crystal, space group, case, method, remark, result
beta-Ga2O3, C2/m, "defect pair of a Ge-on-Ga substitution and a Ca-on-Ga substitution, in its lowest form at each charge", HSE, not checked against measurements, donor level (+/0) above E_v 0.51 eV; ∂(ε(+1/0) − E_VBM)/∂P -6 meV/GPa; pressure coefficient of the depth of the (+1/0) charge transition level below the conduction band edge 52 meV/GPa
Cu Σ5 (001) twist GB (fcc) with Ga, -, one solute atom per 0.64 nm², RPBE, the same calculation in r2SCAN missed its lab check, "segregation energy at the most stable site, relative to a substitutional site in bulk Cu (negative = favorable segregation) -0.11 eV"
interstitial Zn in amorphous Ti47N33O20, -, "relaxed from the largest voids, mean over sites", RPBE on r²SCAN geometries, not checked against measurements; a learned potential made the glass; the glass settled further at some sites, formation energy in the Zn-rich limit (bulk Zn reference) 1.57 eV
gaseous CF3OCF3, -, name: bis(trifluoromethyl) ether, binary-encounter-Bethe (BEB) theory on G0W0 levels//ωB97X-D3(BJ), not checked against measurements, total cross section for ionization by electron impact at 200 eV 10.2 Å²; total cross section for ionization by electron impact at 500 eV 6.87 Å²; total cross section for ionization by electron impact at 1000 eV 4.42 Å²
transition state of the gas-phase silylation Ir(Me-amd)(CO)2 + Si2H6 → Ir(SiH3)(CO)2 + SiH3N(C(CH3)(NCH3))(CH3), -, "singlet path, step 2 of 2; Me-amd: N,N'-dimethylacetamidinate", ωB97X-D3(BJ), -, magnitude of the imaginary wavenumber 145 cm⁻¹; iridium–silicon interatomic distance for the additional bond joining the reactants 2.34 Å; Mayer bond order (MBO) of the additional Ir–Si bond linking the reactants 0.92; carbon–silicon interatomic distance for the additional bond joining the reactants 2.89 Å; Mayer bond order (MBO) of the additional C–Si bond linking the reactants 0.13; Hirshfeld partial charge summed over the first reactant's atoms 0.14 e
Si(111) surface with its remaining dangling bonds terminated by H, -, "reaction I* + H* → HI(g) (recombinative desorption) at two neighbouring top atoms (Ge-I and Ge-H), 1.15 nm² cell", HSE06-D3(BJ)//r²SCAN+rVV10, not checked against measurements, ΔE_rxn (separated products) 2.95 eV
Si3N4 layer on the (001) surface of silicon, -, "interstitial H (charge +1; 4.2 Å into the amorphous Si3N4 from the interface; nearest its centre are H at 0.0 Å, N at 1.0 Å and N at 2.1 Å) in a stack", PBEsol on HSE06 geometries, atoms' shifts narrowly missed their lab check; one small model of the interface, initial-state contribution to the defect-induced N 1s binding-energy shift of an atom 1.0 Å from the defect's center 0.21 eV; initial-state contribution to the defect-induced N 1s binding-energy shift of an atom 2.1 Å from the defect's center 0.65 eV; initial-state contribution to the defect-induced Si 2p binding-energy shift ΔE_B of an individual atom 2.4 Å from the defect center (algebraically lower of 2 distinct shifts at that distance) 0.22 eV; defect-induced initial-state Si 2p binding-energy shift for one atom 2.4 Å from the defect center (higher-valued of 2 site types at that distance) 0.35 eV; initial-state contribution to the defect-induced N 1s binding-energy shift of an atom 2.5 Å from the defect's center 0.43 eV; defect-induced initial-state Si 2p binding-energy shift for one atom 2.8 Å from the defect center (3rd highest value among 3 site types at that distance) 0.34 eV
bare α-Al2O3(0001), -, "reaction Ta(NMe2)5 → Ta(NMe2)4* + NMe2* (dissociative adsorption), 1.37 nm² cell", r²SCAN+rVV10, not checked against measurements, "E_ads before reaction (negative = bound) -2.81 eV; E_rxn of the product vs. separated reactants -4.12 eV; ΔE_rxn relative to the separated reactants, best site found -4.33 eV"
clean rhodium (111) surface, -, "ordered monolayer of the thiol C7H8S (R-SH → RS* + ½ H2, R = benzyl), 4.02 molecules per nm², 2 per cell", rev-vdW-DF2, not checked against measurements, monolayer formation energy per molecule from the uncoated substrate and the vapor (negative values favorable) -2.38 eV; reaction energy per unit area relative to the uncoated surface and gas-phase molecules (negative = favorable) -9.6 eV/nm²; work function of the bare surface 5.45 eV
anatase TiO2 (I41/amd) with Ge on 1.56% of the Ti sites (4.6×10²⁰ cm⁻³), -, "periodic array of neutral dopants, at the undoped r2SCAN lattice, no spin-orbit coupling", TASK on r²SCAN geometries, not checked against measurements, "change in VBM energy due to doping, with the host atom cores as reference 0.002 eV; spectral weight retained by the valence band edge 100 %; percentage contribution of germanium to the valence band maximum (VBM) 0.0 %; CBM shift upon doping, with host-core alignment 0.023 eV; spectral weight retained by the conduction band edge 98 %; atom-projected weight of Ge at the conduction band edge E_C 0.0 %"
rhombohedral LaAlO3, R-3c, "Ga migration by the interstitial mechanism, path: the lowest for long-range travel along one line, charge +3", HSE, not checked against measurements, E_mig 0.49 eV
GaP, -, "Sb-on-Ga substitution, neutral", r²SCAN + T-matrix, not checked against measurements; its structure depends on the supercell's size, "lowest resonance frequency in phonon scattering from the phase shifts, including broad resonances 1.2 THz"
Si3H8* → SiH3SiHSiH3* + H* on the Si-terminated tetragonal WSi2(112) surface with 4.8 CH3/nm² preadsorbed, -, 1.24 nm² cell, harmonic transition-state theory on optB88-vdW//rev-vdW-DF2, "the same calculation in rev-vdW-DF2 missed its lab check on clean surfaces' barriers; the barrier may be too high, as the path starts above the reactants' lowest state; the surface itself rearranges; the layer rearranges into a higher form than its reference, and a lower one may exist", "log10(k_1/s⁻¹), forward step, T = 200 °C -0.7; log10(k_1/s⁻¹), forward step, T = 300 °C 1.5; log10(k_1/s⁻¹), forward step, T = 400 °C 3.2; log10 of the reactive sticking coefficient at 300 °C, neglecting site blocking by the layer -11.3"
amorphous In-Ga-Zn oxide (In:Ga:Zn = 3:1:1), -, "O atom (bonded to 2 In and 1 Ga; 3.58 Å from the defect) at an O vacancy with one H 3.6 Å away (charge -1; as H on metal; the missing O was bonded to 3 In; the metals nearest to the vacant site are Ga at 1.7 Å, In at 1.7 Å, In at 2.3 Å, In at 3.1 Å and In at 3.1 Å)", HSE06 on r²SCAN geometries, "such values missed their lab check; a learned potential made the glass; it may ionize in a larger cell; metals trap two of the electrons, and in HSE06 such forms are almost never as stable as charge +1", ¹⁷O QCC (C_Q) 5.97 MHz
bare GaAs(110), -, "C atom (bonded to H, 2 C and Co; one of 5 alike) of intact adsorbed CoCp(CO)2, coverage 0.74 per nm²", r²SCAN ΔSCF on r²SCAN+rVV10 geometries, not checked against measurements, "initial-state part of the C 1s shift (relative to C bonded to H, 2 C and Co in gaseous CoCp(CO)2) 1.27 eV"
HfZrO4, Pc, "defect pair of an Y-on-Hf substitution and a W-on-Hf substitution, polar orthorhombic phase, Hf and Zr in alternate (001) planes, charge 0, spin 1/2, about C1 symmetry, nucleus: O with 1 W at 2.07 Å, 2 Zr at 2.17 to 2.33 Å and 1 Hf at 2.29 Å, 2.07 Å from the atom with the most spin", HSE, -, oxygen-17 hyperfine interaction tensor eigenvalue closest to zero 4.96 MHz; ¹⁷O principal hyperfine coupling constant (middle by magnitude) 6.41 MHz; ¹⁷O principal hyperfine coupling constant (largest in magnitude) -9.16 MHz; core spin-polarisation contribution to A_iso(¹⁷O) 2.22 MHz
Ru(EtCp)2 + clean Al(111) adsorption system, -, "coverage 0.91 per nm², intact", vdW-DF2, the same calculation in r2SCAN+rVV10 missed its lab check, adsorption energy (negative if bound) -0.69 eV
AlSb, -, "Zr-on-Al substitution, charge +1, no free-carrier scattering, 1e20 defects/cm³", r²SCAN + T-matrix and Boltzmann transport, this method missed its lab check on dopants that give free carriers; the defect's scattering is probably a little low, mean phonon scattering rate at 0.5 THz due solely to defect-induced IFC changes 0.18 ns⁻¹; mean phonon scattering rate at 1 THz due solely to defect-induced IFC changes 4.2 ns⁻¹; mean phonon scattering rate at 1.5 THz due solely to defect-induced IFC changes 63 ns⁻¹; mean phonon scattering rate at 2 THz due solely to defect-induced IFC changes 81 ns⁻¹; mean phonon scattering rate at 3 THz due solely to defect-induced IFC changes 47 ns⁻¹
"ZrCl4 adsorbed on Ge(111), with one Cl on each top Ge atom", -, "coverage 0.80 per nm², intact", r²SCAN+rVV10, -, shortest non-bonded adsorbate Zr to surface Cl distance 4.35 Å; maximum adsorption-induced Zr–Cl bond length change 0.002 Å
amorphous SiO2 with 1.4 free OH per nm², -, "etch step (*O)Si(OH)3 + H2O(g) → *OH + Si(OH)4(g) (H2O breaking the last Si-O back bond; once the site has reacted with 2 H2O), at the Si that starts bonded to O at 1.62, O at 1.63, O at 1.63 and O at 1.64 Å, whose 1.64 Å bond breaks, 1.45 nm² cell", r²SCAN+rVV10, "one patch of a glass that a learned potential made; one site of one small amorphous model; the surface is metastable, as it has a lower form", Si-O distance at the transition state (a bond that the reaction forms) 1.74 Å; O-H distance at the transition state (a bond that the reaction forms) 1.53 Å; scissile O–H bond length in the transition structure 1.02 Å; scissile Si–O bond length in the transition structure 2.27 Å; lower bound on the wavenumber of the unstable (imaginary) mode at the TS 224 cm⁻¹
"reaction SiF3-OSn(OH)3 + HF + H3O⁺ (aqueous Si–O cleavage, Sn silicate cluster model)", -, "3 further explicit waters, etchant at 1 mol/L, its parts already together, associative path", ωB97M-V/SMD//B3LYP-D4, "this method missed its lab check; the metal has fewer neighbors than in many solids, so may react far more easily than its film; the metal may hold too few waters; forms with a further bridge, which can be much lower, were left out", "gas-phase electronic contribution to ΔG‡ at 25 °C 43.2 kJ mol⁻¹; continuum solvation contribution to the Gibbs energy of activation at 25 °C -11.0 kJ mol⁻¹; zero-point vibrational energy (ZPVE) contribution to the Gibbs energy of activation at 25 °C -0.7 kJ mol⁻¹; ΔH‡_thermal (25 °C, excl. ZPE) -0.5 kJ mol⁻¹; ΔG‡ − ΔH‡ at 25 °C (entropic term, −TΔS‡) -0.4 kJ mol⁻¹"
bare Ta(110) surface, -, "surface Ta atom (bonded to 10 Ta, and to Cl of the adsorbate; level with the adsorbate-free surface's top heavy atom) beside reacted ClF3 (split into Cl (on Ta) and 3 × F (on Ta)), coverage 0.81 per nm²", r²SCAN+rVV10, other products may be lower, d_min(Ta–Ta) 2.79 Å; maximum Ta–Ta bond length 3.39 Å; length of the Ta-Cl bond to the adsorbed species 2.57 Å
baddeleyite (ZrO2), -, "defect pair of a Ge-on-Zr substitution and a F-on-O substitution, in its lowest form at each charge", HSE, not checked against measurements, "relaxation volume at charge -1, Fermi level at the top of the valence band 7.5 Å^3; trace of the relaxation volume tensor for q = -1, E_F at the CBM 8.1 Å^3; strain derivative of the defect formation energy, dE_f/dε, for biaxial tension in the (001) plane, q = -1, E_F at the VBM -107 meV/%; ∂E_form/∂ε for [100] uniaxial loading with free lateral relaxation, tensile strain positive, charge -1, Fermi energy at the VBM -76 meV/%"
rock salt GaN with Mg on 8.33% of the cation sites and Ta on 4.17% of the cation sites, -, "stress-free, one quasi-random Ga42Mg4Ta2N48 cell", r²SCAN+rVV10, -, average effective coordination number of N 5.9; average length of bonds to N 2.111 Å
a Ge dangling bond (backed by two Si and one Ge) near the interface of SiO2 on relaxed Si0.5Ge0.5(001), -, "1.4 Å into the Si0.5Ge0.5 from interface 1, total charge 0, reaction: Ge• + HF → Ge-F + H", r²SCAN + harmonic transition-state theory, "one path at one site in one model; the released atom ends up bonded, not free; only H's modes are counted; no tunnelling; not checked against measurements", deuterium kinetic isotope effect (k_H/k_D) on the forward rate constant at 125 °C 5.4; deuterium kinetic isotope effect (k_H/k_D) on the forward rate constant at 400 °C 2.8; deuterium kinetic isotope effect (k_H/k_D) for the backward reaction at 125 °C 2.6; deuterium kinetic isotope effect (k_H/k_D) for the backward reaction at 400 °C 1.9
Si(100)-(2×1):H with one H per dimer atom, -, "etch step (*Si)2(*SiH)SiH + F2(g) → (*Si)2SiHF + *SiHF (F2 breaking the Si-Si dimer bond; biaxially strained by -2%), 1.14 nm² cell", HSE06-D3(BJ)//r²SCAN+rVV10, not checked against measurements, product energy relative to the separated reactants at the best site found -7.69 eV
the aqueous equilibrium [Co(H2O)6]²⁺ + C6H15NO3 ⇌ [Co(C6H15NO3)(H2O)2]²⁺ + 4 H2O, -, "ligand, in any protonation state: triethanolamine", ωB97M-V/C-PCM//B3LYP-D4 with no outer waters, the same calculation in ωB97M-V/SMD missed its lab check, decadic logarithm of the complexation constant at 25 °C 9.4
amorphous indium zinc oxide with an atomic In:Zn ratio of 1:1, -, "Zn atom (bonded to 4 O; 3.53 Å from the defect) at an O vacancy holding one H (charge +1; as H on metal; the missing O was bonded to 1 In and 2 Zn; nearest metals Zn at 1.8 Å, Zn at 1.9 Å, In at 2.4 Å, In at 3.4 Å and Zn at 3.5 Å)", r²SCAN, "not checked against measurements; a learned potential made the glass; without the cell's charged background, about 0.2 eV higher per unit of positive charge; with the core hole its sign may differ", initial-state zinc 1s core-electron binding energy minus its mean value in the film without defects -0.01 eV; change in the atom's initial-state Zn 1s binding energy on introducing the defect -0.19 eV
Ge–H bond breaking by F⁻ attack on GeH2(SiH3)-H in water (cluster model for SiGe), -, "3 further explicit waters, etchant at 1 mol/L, direct path with no adduct", DLPNO-CCSD(T)/CBS//B3LYP-D4 plus ωB97M-V/SMD solvation, this method missed its lab check, "Gibbs energy of the transition state relative to the separated reactants (Ge-F forms, Ge-O forms, Ge-H breaks and H transfer, 25 °C) 186.1 kJ/mol"
RuAl, Pm-3m, "in tension along [210], other stresses relaxed", r²SCAN, not checked against measurements; in r2SCAN an instability sets in before the peak, nominal tensile strain at the stress maximum 19.7 %
amorphous indium zinc oxide with an atomic In:Zn ratio of 5:1, -, "O atom (bonded to 3 In and 1 Zn; 3.46 Å from the defect) at interstitial H (charge -1; as H on metal; nearest metals In at 1.9 Å, In at 2.0 Å, Zn at 2.7 Å, In at 3.2 Å and In at 3.4 Å)", HSE06 on r²SCAN geometries, such values missed their lab check; a learned potential made the glass; usually not the lowest form at this charge, ¹⁷O QCC (C_Q) 3.14 MHz
clean nickel (111) surface, -, "ordered monolayer of the phosphonic acid C2H7O3P (R-PO(OH)2 → RPO3H* + ½ H2, R = ethyl), 3.85 molecules per nm², 1 per cell", BEEF-vdW on rev-vdW-DF2 geometries, this kind of calculation missed its lab check; such changes were mostly too negative, ΔΦ -0.98 eV